DFT results

SG4 gives RbTaF6 (rubidium hexafluorotantalate) (space group Fm-3m, cubic) (+2% uniaxial strain along [001], other dimensions held) an energy relative to the unstrained cell of 0.220 meV/atom and a uniaxial stress, positive in tension of 0.488 GPa.
DFT (r2SCAN) gives LaTaO4 (lanthanum tantalate) (space group Cmc21, orthorhombic) (-1.2% biaxial strain in the (010) plane) an energy relative to the unstrained cell of 4.906 meV/atom and a mean in-plane stress, positive in tension of -4.877 GPa.
EAM (force field) gives L12 trinickel aluminide (+3.6% biaxial strain in the (110) plane, other dimensions held) an energy relative to the unstrained cell of 37.89 meV/atom and a mean in-plane stress, positive in tension of 14.01 GPa.
MS2 gives Al4NPAs2 (space group P-42m, tetragonal) (+2% biaxial strain in the (001) plane, other dimensions held) an energy relative to the unstrained cell of 9.858 meV/atom and a mean in-plane stress, positive in tension of 4.227 GPa.
TM gives ordered Hf0.75Zr0.25O2 (space group P-4m2, tetragonal) (-2.25% biaxial strain in the (100) plane) an energy relative to the unstrained cell of 11.94 meV/atom and a mean in-plane stress, positive in tension of -7.699 GPa.
DFT (r2SCAN) gives ordered Mg0.5Hg0.5Te (space group P-4m2, tetragonal) (-0.5% biaxial strain in the (001) plane) an energy relative to the unstrained cell of 0.204 meV/atom and a mean in-plane stress, positive in tension of -0.192 GPa.
DFT (r2SCAN) predicts that ordered Mg0.4Zn0.6S (space group R3m, rhombohedral) (+3.38% shear strain between [1-100] and [11-20]) has an energy relative to the unstrained cell of 2.107 meV/atom and a shear stress of 0.961 GPa.
DFT-PBEsol gives ordered Si1.5Ge0.5C3 (space group Cm, monoclinic) (-0.75% biaxial strain in the (100) plane) an energy relative to the unstrained cell of 1.736 meV/atom and a mean in-plane stress, positive in tension of -3.740 GPa.
DFT (r2SCAN) predicts that Zn5Se4Te (space group I-4m2) (-1% biaxial strain in the (100) plane) has an energy relative to the unstrained cell of 1.757 meV/atom and a mean in-plane stress, positive in tension of -1.190 GPa.
PET-OMAD-S (machine-learned potential) gives Al2GaB2P5 (space group Cm) (+4.5% uniaxial strain along [010], other dimensions held) an energy relative to the unstrained cell of 17.28 meV/atom and a uniaxial stress, positive in tension of 7.263 GPa.
DFT (r2SCAN) predicts that BaSnF6 (barium hexafluorostannate) (space group Fm-3m, cubic) (+1.6% biaxial strain in the (001) plane) has an energy relative to the unstrained cell of 4.155 meV/atom and a mean in-plane stress, positive in tension of 1.655 GPa.
MACE-MPA-0 (machine-learned potential) gives ordered AlP0.5Sb0.5 (space group P-4m2, tetragonal) (+2% biaxial strain in the (110) plane) an energy relative to the unstrained cell of 5.871 meV/atom and a mean in-plane stress, positive in tension of 1.842 GPa.
PET-OMAD-S (machine-learned potential) predicts that SiC (silicon carbide) (space group I212121, orthorhombic) (-0.5% biaxial strain in the (001) plane) has an energy relative to the unstrained cell of 0.501 meV/atom and a mean in-plane stress, positive in tension of -1.485 GPa.
DFT-PBEsol gives K2S2O5 (space group P21/m, monoclinic) (-1.5% biaxial strain in the (001) plane) an energy relative to the unstrained cell of 1.301 meV/atom and a mean in-plane stress, positive in tension of -0.777 GPa.
PET-OMat-S (machine-learned potential) predicts that Mg3BN3 (magnesium boron nitride) (space group P4/mmm, tetragonal) (-2.4% uniaxial strain along [110]) has an energy relative to the unstrained cell of 2.646 meV/atom and a uniaxial stress, positive in tension of -3.332 GPa.
MACE-MPA-0 (machine-learned potential) predicts that BiNbO4 (bismuth niobate) (space group C2/c, monoclinic) (-1% biaxial strain in the (001) plane) has an energy relative to the unstrained cell of 1.392 meV/atom and a mean in-plane stress, positive in tension of -1.675 GPa.
SevenNet-l3i5 (machine-learned potential) gives ilmenite-type sodium niobate (space group R-3, rhombohedral) (+2% biaxial strain in the (0001) plane, other dimensions held) an energy relative to the unstrained cell of 8.964 meV/atom and a mean in-plane stress, positive in tension of 5.143 GPa.
DFT-PBEsol gives rhombohedral BTO (-0.8% biaxial strain in the (11-20) plane) an energy relative to the unstrained cell of 1.410 meV/atom and a mean in-plane stress, positive in tension of -2.306 GPa.
DFT-PBEsol predicts that InGa2N3 (space group P3m1, trigonal) (+2.4% biaxial strain in the (0001) plane) has an energy relative to the unstrained cell of 14.08 meV/atom and a mean in-plane stress, positive in tension of 7.622 GPa.
DFT-PBEsol predicts that ZnInAsSe (space group R3m, rhombohedral) (+1% biaxial strain in the (0001) plane) has an energy relative to the unstrained cell of 1.453 meV/atom and a mean in-plane stress, positive in tension of 1.130 GPa.
DFT-PBEsol gives delafossite copper gallium oxide (space group R-3m, rhombohedral) (+1.6% uniaxial strain along [0001]) an energy relative to the unstrained cell of 3.591 meV/atom and a uniaxial stress, positive in tension of 6.722 GPa.
MACE-MPA-0 (machine-learned potential) predicts that AlB2-type CrB2 (space group P6/mmm) (+2.25% shear strain between [1-100] and [11-20]) has an energy relative to the unstrained cell of 2.693 meV/atom and a shear stress of 5.110 GPa.
EAM (force field) gives B20 PtAl (space group P213, cubic) (-1.6% biaxial strain in the (111) plane) an energy relative to the unstrained cell of 2.654 meV/atom and a mean in-plane stress, positive in tension of -1.716 GPa.
DFT-PBEsol gives V2MoO8 (space group Cmm2) (-2.25% uniaxial strain along [010]) an energy relative to the unstrained cell of 4.582 meV/atom and a uniaxial stress, positive in tension of -4.712 GPa.
r2SCAN+D3(BJ) predicts that CsK2RbAu2P2 (space group Pm) (-1% biaxial strain in the (001) plane) has an energy relative to the unstrained cell of 0.477 meV/atom and a mean in-plane stress, positive in tension of -0.263 GPa.
PET-MAD-S 1.6 (machine-learned potential) gives MgZrNi2 (space group Fm-3m, cubic) (+0.75% shear strain between [001] and [110]) an energy relative to the unstrained cell of 0.119 meV/atom and a shear stress of 0.368 GPa.
DFT (LDA) predicts that InGaBAlP4 (space group Pm, monoclinic) (-3.6% uniaxial strain along [001], other dimensions held) has an energy relative to the unstrained cell of 15.13 meV/atom and a uniaxial stress, positive in tension of -7.348 GPa.
PET-OMat-S+D3(BJ) (machine-learned potential) gives Bi4SOSe2Cl4 (space group Cm, monoclinic) (+3% uniaxial strain along [001]) (remark: doubtful: it relaxed to a cell whose proportions differ from the given one's by over 8%) an energy relative to the unstrained cell of 1.257 meV/atom and a uniaxial stress, positive in tension of 0.429 GPa.
rev-vdW-DF2 gives Ga2SeS (space group R3m) (+2% biaxial strain in the (0001) plane) an energy relative to the unstrained cell of 6.121 meV/atom and a mean in-plane stress, positive in tension of 2.164 GPa.
DFT (r2SCAN) gives Ba2CaZn3O3S3 (space group R3, rhombohedral) (-3% biaxial strain in the (0001) plane) an energy relative to the unstrained cell of 15.11 meV/atom and a mean in-plane stress, positive in tension of -4.194 GPa.
DFT-PBEsol predicts that MgBe2ZnS4 (space group P-42m) (+2% biaxial strain in the (001) plane) has an energy relative to the unstrained cell of 4.427 meV/atom and a mean in-plane stress, positive in tension of 2.001 GPa.
GFN1-xTB (tight binding) gives ordered Ga0.5Al0.5As (space group P3m1, trigonal) (+1% biaxial strain in the (0001) plane) an energy relative to the unstrained cell of 1.876 meV/atom and a mean in-plane stress, positive in tension of 1.282 GPa.